Calculated properties

With r2SCAN meta-GGA, we obtain for PtAl<sub>2</sub> [Fm-3m, cubic] (fluorite structure, (111)[11-2] shear, other stress components relaxed) a shear modulus (at small strain) of 40 GPa.